DFT-r2SCAN gives the Σ3 (111)[1-10] symmetric tilt grain boundary in fcc Rh (pulled along its normal at 0 K with the lateral lattice held, 12-site bicrystal 2.7 Å across at its narrowest with boundaries 13 Å apart, 450 eV cutoff, strain counted from the clean bicrystal's length) (remark: not fully relaxed) a r_void (largest void, to the closest nucleus) at 15% applied strain of 2.5 Å and a largest lateral slip between neighbouring atoms (at 15% strain) of 0.1 Å.
DFT-r2SCAN predicts that the C interstitial at the Σ9 [1-10](114) symmetrical tilt boundary in bcc W (GB coverage: 1 C/(0.21 nm²), loading: tension along the GB normal, T: 0 K, lateral lattice: fixed, bicrystal: 34 sites, min. width: 4.5 Å, GB spacing: 13 Å, strain reference: clean bicrystal length) (remark: not fully relaxed) has a r_void (largest void, to the closest nucleus) at 18% applied strain of 3.0 Å and a largest lateral slip between neighbouring atoms (at 18% strain) of 1.1 Å.
DFT-r2SCAN gives a substitutional tellurium impurity at the Σ5 (310)[001] symmetric tilt grain boundary in face-centered cubic copper (GB coverage: 1 Te/(0.20 nm²), loading: tension along the GB normal, T: 0 K, lateral lattice: fixed, bicrystal: 40 sites, min. width: 3.6 Å, GB spacing: 12 Å, strain reference: clean bicrystal length) (remark: not fully relaxed) a r_void (largest void, to the closest nucleus) at 18% applied strain of 2.6 Å and a largest lateral slip between neighbouring atoms (at 18% strain) of 0.6 Å.
DFT-r2SCAN predicts that a substitutional cadmium impurity at the Σ5 (210)[001] symmetric tilt grain boundary in face-centered cubic aluminum (GB coverage: 1 Cd/(0.18 nm²), loading: tension along the GB normal, T: 0 K, lateral lattice: fixed, bicrystal: 32 sites, min. width: 4.0 Å, GB spacing: 15 Å, strain reference: clean bicrystal length) (remark: not fully relaxed) has a r_void (largest void, to the closest nucleus) at 15% applied strain of 2.8 Å and a largest lateral slip between neighbouring atoms (at 15% strain) of 2.2 Å.
DFT-r2SCAN predicts that a substitutional gallium impurity at the Σ5 (310)[001] symmetric tilt grain boundary in face-centered cubic silver (GB coverage: 1 Ga/(0.27 nm²), loading: tension along the GB normal, T: 0 K, lateral lattice: fixed, bicrystal: 40 sites, min. width: 4.1 Å, GB spacing: 13 Å, strain reference: clean bicrystal length) (remark: not fully relaxed) has a r_void (largest void, to the closest nucleus) at 15% applied strain of 3.1 Å and a largest lateral slip between neighbouring atoms (at 15% strain) of 1.6 Å.
DFT-r2SCAN predicts that the Σ3 (112)[1-10] symmetric tilt grain boundary in bcc Mo (pulled along its normal at 0 K with the lateral lattice held, 20-site bicrystal 2.7 Å across at its narrowest with boundaries 13 Å apart, 450 eV cutoff, strain counted from the clean bicrystal's length) (remark: not fully relaxed) has a r_void (largest void, to the closest nucleus) at 24% applied strain of 2.7 Å and a largest lateral slip between neighbouring atoms (at 24% strain) of 0.8 Å.